Computed values

With RPBE//rev-vdW-DF2, we obtain for atomic Cl adsorbed on Ni/Si-terminated NiSi(010) (axes b < a < c) (remark: the same calculation in rev-vdW-DF2 missed its lab check on binding energies) a harmonic free energy of adsorption at 10 Pa (200 °C) of -2.20 eV, a harmonic free energy of adsorption at 10 Pa (300 °C) of -2.00 eV and a harmonic free energy of adsorption at 10 Pa (400 °C) of -1.80 eV. With r²SCAN+rVV10//rev-vdW-DF2, we obtain for Al(CH3)2F(ads) on Mo(111) (remark: the same calculation in rev-vdW-DF2 missed its lab check on binding energies) a harmonic free energy of adsorption at 10 Pa (200 °C) of -2.15 eV, a harmonic free energy of adsorption at 10 Pa (300 °C) of -1.86 eV and a harmonic free energy of adsorption at 10 Pa (400 °C) of -1.57 eV. With optB88-vdW//rev-vdW-DF2, we obtain for NbI3 adsorbed on Si-terminated NbSi2(10-12) (remark: the same calculation in rev-vdW-DF2 missed its lab check on binding energies; the surface itself rearranges) a harmonic free energy of adsorption at 10 Pa (200 °C) of -3.40 eV, a harmonic free energy of adsorption at 10 Pa (300 °C) of -3.09 eV and a harmonic free energy of adsorption at 10 Pa (400 °C) of -2.79 eV. With rev-vdW-DF2, we obtain for CO2(ads) on Rh(211) (remark: this method missed its lab check on binding energies) a harmonic free energy of adsorption at 10 Pa (200 °C) of 0.49 eV, a harmonic free energy of adsorption at 10 Pa (300 °C) of 0.74 eV and a harmonic free energy of adsorption at 10 Pa (400 °C) of 0.98 eV. Calculations on surface-bound SiCl4 on (10-11)-oriented hexagonal MoSi2 with silicon termination with r²SCAN+rVV10//rev-vdW-DF2 (remark: the same calculation in rev-vdW-DF2 missed its lab check on binding energies) yield a harmonic free energy of adsorption at 10 Pa (200 °C) of 0.74 eV, a harmonic free energy of adsorption at 10 Pa (300 °C) of 0.97 eV and a harmonic free energy of adsorption at 10 Pa (400 °C) of 1.20 eV. With optB88-vdW//rev-vdW-DF2, we obtain for SiH3N(CH3)2 adspecies on the Si termination of Mo3Si(110) (remark: the same calculation in rev-vdW-DF2 missed its lab check on binding energies) a harmonic free energy of adsorption at 10 Pa (200 °C) of -0.62 eV, a harmonic free energy of adsorption at 10 Pa (300 °C) of -0.32 eV and a harmonic free energy of adsorption at 10 Pa (400 °C) of -0.02 eV. With r²SCAN+rVV10//rev-vdW-DF2, we obtain for WCl5(ads) on W(110) (remark: the same calculation in rev-vdW-DF2 missed its lab check on binding energies; some starts fell apart, so it may be short-lived) a harmonic free energy of adsorption at 10 Pa (200 °C) of -4.69 eV, a harmonic free energy of adsorption at 10 Pa (300 °C) of -4.41 eV and a harmonic free energy of adsorption at 10 Pa (400 °C) of -4.12 eV. With optB88-vdW//rev-vdW-DF2, we obtain for Al(CH3)3* on Al/Co-terminated CoAl(110) (remark: the same calculation in rev-vdW-DF2 missed its lab check on binding energies; some starts fell apart, so it may be short-lived) a harmonic free energy of adsorption at 10 Pa (200 °C) of 0.23 eV, a harmonic free energy of adsorption at 10 Pa (300 °C) of 0.52 eV and a harmonic free energy of adsorption at 10 Pa (400 °C) of 0.81 eV.